{"formula": "Cr2 F10 Xe1", "sg": "P-1, triclinic", "xc": "r2SCAN+U+rVV10", "remark": "the magnetic order is undecided", "net magnetic moment [μB per atom]": 0.2}
{"formula": "Hf1 K4 Se4", "sg": "I-42m, tetragonal", "xc": "HSE06 hybrid DFT", "net magnetic moment [μB per atom]": 0.0}
{"formula": "stannite Cu2ZnGeSe4", "sg": "I-42m", "xc": "HSEsol", "net magnetic moment [μB per atom]": 0.0}
{"formula": "Co4 Cr16 O39", "sg": "Pmm2, orthorhombic", "xc": "r2SCAN+U", "remark": "the magnetic order is undecided", "net magnetic moment [μB per atom]": 0.4}
{"formula": "Tl2TeBr6", "sg": "I4/m", "xc": "r2SCAN+rVV10", "net magnetic moment [μB per atom]": 0.0}
{"formula": "Ba1 Cl4 Rb2", "sg": "I-42d, tetragonal", "xc": "r2SCAN0", "net magnetic moment [μB per atom]": 0.0}
{"formula": "Cs1 Se5 Ta1", "sg": "P21, monoclinic", "xc": "r2SCAN+rVV10", "net magnetic moment [μB per atom]": 0.0}
{"formula": "Na2Au3Cd14", "sg": "R-3m", "xc": "DFT (PBE)", "net magnetic moment [μB per atom]": 0.0}
{"formula": "perovskite rubidium copper trifluoride", "sg": "I4/mcm, tetragonal", "xc": "r2SCAN meta-GGA", "net magnetic moment [μB per atom]": 0.0}
{"formula": "BaCaFe4O8", "sg": "P-31m", "xc": "r2SCAN+U", "net magnetic moment [μB per atom]": 0.0}
{"formula": "F7 Zr2", "sg": "P21/m, monoclinic", "xc": "DFT (PBE)", "net magnetic moment [μB per atom]": 0.0}
{"formula": "ordered Hf0.5Zr0.5Al", "sg": "R3m, rhombohedral", "xc": "r2SCAN meta-GGA", "net magnetic moment [μB per atom]": 0.0}
{"formula": "Ir5 Ni2 Ti1 W2", "sg": "Amm2, orthorhombic", "xc": "r2SCAN meta-GGA", "net magnetic moment [μB per atom]": 0.0}
{"formula": "Ba2H2O", "sg": "Pnma", "xc": "r2SCAN+rVV10", "net magnetic moment [μB per atom]": 0.0}
{"formula": "CsMnF4", "sg": "P4/mbm", "xc": "r2SCAN+rVV10", "remark": "the magnetic order is undecided", "net magnetic moment [μB per atom]": 0.7}
{"formula": "tricalcium magnesium disilicate", "sg": "C2/c, monoclinic", "xc": "r2SCAN meta-GGA", "net magnetic moment [μB per atom]": 0.0}